Computed values

r2SCAN+D4 gives the neutral O vacancy (next to 1 Mg, 1 Si and 2 Zn) in Zn3MgSi2O8 [Imm2, #44] (28 atoms per supercell, pure elements as reference) (remark: doubtful: it includes the strain energy of another functional's geometry) a formation energy of 5.77 eV.
r²SCAN gives mercury lead telluride (HgPb3Te4) [Pm-3m, #221] a bulk modulus B0 of 42 GPa.
PBEsol predicts that a (110) slab of MgScZr2 intermetallic [Pmm2, #25] (5.1 Å thick) has a work function of 3.71 eV.
PBEsol predicts that a W(311) slab [Pm-3n, #223] (4.4 Å thick) has a D(E) averaged from about 0.2 eV below to about 0.2 eV above EF of 0.958 states/eV per atom.